When trigonal CoNi2 (0001) [P-3m1] is calculated with r2SCAN, the work function is 4.76 eV. We ran PBEsol on tetragonal Nb4SiS4 (100) [I4/mcm] and found that its work function is 5.43 eV. When orthorhombic MgSb2 (013) [Immm] is calculated with r2SCAN+rVV10, the work function is 4.57 eV. We ran r2SCAN+rVV10 on orthorhombic ThNi3 (201) [Pmma] (no spin) and found that its work function is 3.73 eV.